Computed values

compound & space group & case & method & result \\
\hline
orthorhombic-I ZrO$_{2}$ & #61 & (001) in-plane biaxial strain of +1.6%, no out-of-plane cell relaxation & r²SCAN & direction-averaged hole mass m$_{h}$ (harmonic mean) 2.182 m0; average of the two in-plane principal stresses (tension taken as positive) 7.764 GPa \\
Ti4CdAg & Pmmn & - & MACE-MPA-0 (machine-learned potential) & formation energy per atom -0.1 eV per atom \\